| formula | symmetry | theory | computed band gap [eV] |
|---|---|---|---|
| Ag₂CdGeSSe₃ | Cm, No. 8 | DFT-HSE06 | 1.06 |